crystal  space group  method  calculated smallest direct gap [eV]  calculated E_gap with SO coupling [eV]  calculated smallest same-k valence-to-conduction gap with SOC [eV]
Sr2TeS  P4/mmm  HSE06 hybrid DFT  2.72  2.48  2.48